Calculated properties

Calculations on cubic Ga1 Li2 Zn1 (F-43m) with r2SCAN yield a heat of formation of -0.3 eV atom⁻¹.

With r2SCAN, we obtain for orthorhombic Au5 La6 Pt1 (Immm) a La 5d projected DOS at the Fermi level (states/eV per La atom) of 0.95, a La 4f projected DOS at the Fermi level (states/eV per La atom) of 0.13, a Pt 5d projected DOS at the Fermi level (states/eV per Pt atom) of 0.20 and an Au 5d projected DOS at the Fermi level (states/eV per Au atom) of 0.10.

With r2SCAN, we obtain for tetragonal Cu9 Pd2 Pt1 (P4/mmm) a first-neighbor distance r(Cu–Cu) of 2.59 Å, a NN Pd–Cu separation of 2.60 Å and a NN Pt–Cu separation of 2.60 Å.

With r2SCAN, we obtain for tetragonal Ba2 Ir1 N2 (I4/mmm) an ε′(633 nm) of 6.2 and an imaginary dielectric function ε2(633 nm) of 2.1.

With r2SCAN+rVV10, we obtain for Ba2AlGeP (P21/m) an elastic constant C11 of 44.6 GPa, an elastic constant C12 of 15.0 GPa, an elastic constant C13 of 23.9 GPa, an elastic constant C22 of 86.7 GPa, an elastic constant C23 of 17.9 GPa and an elastic constant C33 of 53.9 GPa.

With r2SCAN, we obtain for Sr2OsO5 (Pnma) a band gap pressure coefficient of -10.6 meV/GPa, a calculated slope of Eg versus the natural logarithm of volume of 1.04 eV, a calculated rate of change of the minimum vertical gap with the natural logarithm of volume of 1.49 eV, a slope of ln(magnetic moment) vs. ln(volume) of 0.34 and a bulk modulus of 98.4 GPa.

Calculations on rhombohedral Ir1 O1 Sc3 (R-3c) with r2SCAN yield an ε′(633 nm) of 4.6 and an imaginary dielectric function ε2(633 nm) of 10.

Calculations on orthorhombic Ac1 Cu1 O4 Sr1 (Cmcm) with r2SCAN yield an electron band mass of 2.10 m₀.